At the r2SCAN level, rhombohedral InTi₃S₆ (indium titanium sulfide) in #148 shows a ρ × λ (worst axis) of 285 ×10⁻¹⁶ Ω m².